Q: What does r²SCAN give for double perovskite Sr2AlTaO6 (Fm-3m) (+1.5% biaxial strain in the (110) plane) (remark: doubtful: two programs disagree under PBEsol)?
A: The Im(ñ) at 193 nm is 0.740.

Task: estimate the r²SCAN result for tetragonal TaRu (+1.5% uniaxial strain along [001]) (remark: doubtful: two programs disagree under PBEsol).
Answer: Im(ñ) at 193 nm 3.281

Q: What does GGA-PBEsol give for monoclinic fergusonite LuNbO$_4$ (remark: doubtful)?
A: The Im(ñ) at 193 nm is 0.952.

Task: estimate the SCAN result for ScB$_3$N$_4$ (Amm2, no. 38) (Imm2 order) (remark: doubtful: a label or description may not fit the structure that was computed).
Answer: Im(ñ) at 193 nm 1.008

Q: What does r²SCAN give for Ti$_2$OF$_5$ (Imm2, no. 44) (remark: doubtful: two programs disagree under PBEsol)?
A: The Im(ñ) at 193 nm is 0.423.

Q: What does GGA-PBEsol give for HfTa$_2$WO$_{10}$ (P4, no. 75) (at 10 GPa) (remark: doubtful: two programs disagree under PBEsol)?
A: The Im(ñ) at 193 nm is 1.460.

Task: estimate the GGA-PBEsol result for ordered Ba$_{0.5}$Sr$_{0.5}$TlI$_3$ (R3, no. 146).
Answer: Im(ñ) at 193 nm 1.433

Task: estimate the GGA-PBEsol result for LaAlTa$_2$O$_8$ (P2, no. 3) (remark: doubtful).
Answer: Im(ñ) at 193 nm 1.183

Task: estimate the r²SCAN result for NbRh$_2$Zn (I4/mmm, no. 139) (+5.4% shear strain between [001] and [110]) (remark: doubtful: two programs disagree under PBEsol).
Answer: Im(ñ) at 193 nm 2.471

Task: estimate the LDA result for Tl$_2$LiAlH$_6$ (Fm$\bar{3}$m, no. 225).
Answer: Im(ñ) at 193 nm 2.184

Q: What does HSE give for cubic perovskite KNbO$_3$ (+1% uniaxial strain along [001]) (remark: doubtful: two programs disagree under PBEsol)?
A: The Im(ñ) at 193 nm is 1.250.

Q: What does GGA-PBEsol give for Ag$_8$Al (C2/m, no. 12)?
A: The Im(ñ) at 193 nm is 1.387.

Q: What does GGA-PBEsol give for V3SnO8 (P2) (remark: doubtful: two programs disagree under PBEsol)?
A: The Im(ñ) at 193 nm is 1.416.

Task: estimate the r²SCAN result for SiGeO4 (I-4) (remark: doubtful: two programs disagree under PBEsol).
Answer: Im(ñ) at 193 nm 0.073

Task: estimate the GGA-PBEsol result for NaAlTiSe$_4$ (I$\bar{4}$, no. 82).
Answer: Im(ñ) at 193 nm 1.504

Q: What does r²SCAN give for AgAlGeS$_4$ (I$\bar{4}$, no. 82)?
A: The Im(ñ) at 193 nm is 1.499.